Computed values

DFT-r2SCAN predicts that the neutral H interstitial in CoLiSO₄F in No. 2 (32-atom simulation cell) has a total magnetization of the cell of 11 Bohr magnetons and a maximum spin magnetic moment on a single atom of 2.532 Bohr magnetons.

DFT-r2SCAN predicts that a neutral vacancy on the O sublattice (site 2 of 4) in lanthanum titanium aluminum oxide (La₃TiAl₂O₉) in No. 65 (30-atom simulation cell) has a total magnetization of the cell of 2 Bohr magnetons and a maximum spin magnetic moment on a single atom of 0.618 Bohr magnetons.